First-principles data

crystal & symmetry & system & theory & remark & result \\
\hline
GaAs(110) with an overlayer of HfO2 & - & As atom (bonded to 3 Ga at 2.45 to 2.51 Å; 0.6 Å into the GaAs from the interface) in a stack & HSE06 hybrid DFT & one small model of the interface & q_IAO(As) in the ground state -0.23 e \\
lone molybdenum adatom on otherwise adsorbate-free β-Mo2N(001) & - & unreacted with the surface & DFT (PBEsol) & the same calculation in r2SCAN+rVV10 missed its lab check & atomic binding energy to the surface, referenced to the atom in vacuum (positive if bound) 4.87 eV \\
tantalum-doped TiO2 (anatase) with titanium vacancies (Ti sites per 12 f.u.: 4 substituted, 1 empty) & - & lowest-energy config. found, stress σ = 0, s.g. P1, ideal anatase axes a ≤ b & PBEsol on r²SCAN+rVV10 geometries & this method missed its lab check & high-frequency dielectric constant along a 6.05; ε∞ along b 6.00; clamped-ion dielectric constant in the c direction 5.55 \\
orthorhombic Sr3Al2Sn2 & Immm & r²SCAN geometry, a < b < c setting & PBEsol + Boltzmann transport with a constant mean free path & not checked against measurements & orbital MR (B ⊥ I, Bλ = 100 T nm, three-axis average) 0.74 %; orbital MR (B ⊥ I, Bλ = 1000 T nm, three-axis average) 32 %; orbital Δρ∥/ρ0 averaged over three axes at Bℓ = 100 T·nm 0.26 %; orbital Δρ∥/ρ0 averaged over three axes at Bℓ = 1000 T·nm 8.5 % \\
fcc Ir Σ5 (210)[001] symmetric tilt grain boundary with Ru segregant & - & replacing Ir, 3.03 solute atoms per nm² & PBEsol+SOC + Landauer transport & the same calculation in r2SCAN missed its lab check on pure metals' clean boundaries; the solute hardly binds there; the solute's site lies off the boundary plane; may not be converged & increase in resistance-area product over the clean boundary 0.064 fΩ m²; ASR (area-specific resistance) 0.560 fΩ m²; electron reflection coefficient R (mean) 52.3 %; ballistic Landauer conductance per unit area 0.9332 ×10¹⁵ S/m² \\
asymmetric 93° grain boundary (-1 -1 0)/(4 0 1) in C49 ZrSi2 & - & - & r2SCAN meta-GGA & - & largest Voronoi-vertex distance to the nearest nucleus 2.26 Å \\
gaseous RuMe4 & - & name: tetramethylruthenium & ωB97M-V//ωB97X-D3(BJ) & - & proportion of Ru 4d character in the extra electron's orbital in the optimised anion structure 60 %; proportion of C 2p character in the extra electron's orbital in the optimised anion structure 27 %; proportion of H 1s character in the extra electron's orbital in the optimised anion structure 6 %; proportion of C 2s character in the extra electron's orbital in the optimised anion structure 4 %; root-mean-square (RMS) radius of the orbital occupied by the extra electron in the geometry-optimized anion 1.8 Å \\
O vacancy holding two H in amorphous In-Ga-Zn oxide (In:Ga:Zn = 1:3:6) & - & - & HSE06 hybrid DFT & a learned potential made the glass; not checked against measurements & σ over sites of the H insertion energy per atom, from H2 gas into the vacancy, empty charge state 0, filled charge state 0, EF = CBM 0.24 eV; σ over sites of the H insertion energy per atom, from H2 gas into the vacancy, empty charge state +2, filled charge state 0, EF = CBM 0.28 eV \\